We ran HSE06 on BaIr intermetallic [P6$_{3}$/mmc] (remark: doubtful: it includes the strain energy of another functional's geometry) and found that its formation energy is -0.23 eV per atom. We ran PBEsol on Ti2TaSn [P4/mmm] and found that its formation energy is -0.31 eV per atom. We ran r2SCAN on silver copper bismuth antimonide (Ag$_{4}$Cu$_{4}$Bi$_{3}$Sb) [P$\bar{4}$3m] and found that its formation energy is 0.12 eV per atom. When Hg$_{3}$STe$_{2}$ [Imm2] is calculated with PBEsol, the formation energy is -0.15 eV per atom. We ran LDA on BaSr3Zn2As2Sb2 [Pm] and found that its formation energy is -0.88 eV per atom. When SrCa$_{2}$Ga$_{3}$ intermetallic [P4/mmm] is calculated with r2SCAN, the formation energy is -0.44 eV per atom. We ran PBEsol on BaYZn$_{4}$ intermetallic [Immm] and found that its formation energy is -0.21 eV per atom. We ran PBEsol on TaRuIrCu [Pmmm] and found that its formation energy is -0.28 eV per atom. We ran MS0 on W$_{3}$Rh intermetallic [Pm$\bar{3}$m] and found that its formation energy is 0.12 eV per atom. We ran SevenNet-l3i5 (machine-learned potential) on Rh$_{2}$Ni$_{4}$In$_{2}$BC [I4/mmm] and found that its formation energy is -0.20 eV per atom. We ran LDA on calcium ruthenium cobalt arsenide (CaRuCoAs$_{2}$) [I$\bar{4}$m2] and found that its formation energy is -0.65 eV per atom. When In$_{6}$P$_{3}$NSb$_{2}$ [P3m1] is calculated with PET-OMat-S (machine-learned potential), the formation energy is 0.01 eV per atom. We ran MS0 on Zn2Ge [Fm-3m] and found that its formation energy is 0.09 eV per atom. We ran PET-OMat-S+D3(BJ) (machine-learned potential) on AlB$_{4}$N$_{5}$ [R3m] and found that its formation energy is -1.16 eV per atom. When Ca2CdSeO6 [R-3] is calculated with r2SCAN, the formation energy is -1.91 eV per atom. When InB$_{3}$As$_{2}$Sb$_{2}$ [C2] is calculated with PBEsol, the formation energy is 0.32 eV per atom. When SrPb2O2Cl2 [C2/m] is calculated with r2SCAN (remark: doubtful: it includes the strain energy of another functional's geometry), the formation energy is -1.92 eV per atom. We ran AM05 on yttrium vanadium nitride (YVN$_{2}$) [P6$_{3}$/mmc] and found that its formation energy is -1.29 eV per atom. In experiments on AuCu3 (phase not stated), the formation enthalpy is -6.84 kcal/mol, or -0.0742 eV/atom (298.15 K). When AuCu$_{3}$ intermetallic [Pmmm] is calculated with SCAN+rVV10 (remark: doubtful: it includes the strain energy of another functional's geometry), the formation energy is -0.05 eV per atom. We ran OFR2 on Sr$_{2}$PtAl$_{2}$Ga intermetallic [P$\bar{6}$m2] and found that its formation energy is -0.62 eV per atom. When scandium yttrium aluminum nitride (Sc$_{3}$YAlN$_{5}$) [I4mm] is calculated with SCAN, the formation energy is -1.90 eV per atom. We ran HSE06 on ZnInAsSe [R3m] and found that its formation energy is -0.57 eV per atom. We ran HSE06 on NaIn$_{2}$ClBr$_{2}$ [I4/mmm] and found that its formation energy is -1.09 eV per atom. We ran r2SCAN on barium silver antimonide (BaAg$_{2}$Sb$_{4}$) [Fddd] (remark: doubtful: it relaxed to a cell whose proportions differ from the given one's by over 8%) and found that its formation energy is -0.24 eV per atom. We ran HSE06 on NbRhNi intermetallic [P6$_{3}$/mmc] and found that its formation energy is -0.43 eV per atom. We ran r2SCAN+rVV10 on Ta$_{2}$W$_{3}$Mn intermetallic [R$\bar{3}$m] and found that its formation energy is 0.05 eV per atom. When ordered PbGe$_{0.25}$Sn$_{0.75}$ [Cm] is calculated with vdW-DF2, the formation energy is 0.12 eV per atom. We ran HSE06 on Pd$_{3}$Cu$_{2}$In intermetallic [P$\bar{6}$m2] (remark: doubtful: it includes the strain energy of another functional's geometry) and found that its formation energy is 0.04 eV per atom. When Ti$_{3}$Ir$_{2}$Pt intermetallic [P4/mmm] is calculated with PBEsol, the formation energy is -0.87 eV per atom. When La$_{2}$InCd intermetallic [P4/mmm] is calculated with RPA@r2SCAN, the formation energy is -0.42 eV per atom. We ran SOGGA11 on Ta$_{4}$W$_{4}$CuRu intermetallic [Cmmm] and found that its formation energy is -0.07 eV per atom. We ran HSE06 on zirconium titanium lead phosphide (Zr$_{2}$Ti$_{2}$PbP) [I4mm] and found that its formation energy is -0.73 eV per atom.